First-principles data

According to PET-OMAD-S (machine-learned potential), HgZn3S4 (P3m1) has an average volume per atom of 20.6 Å³/atom.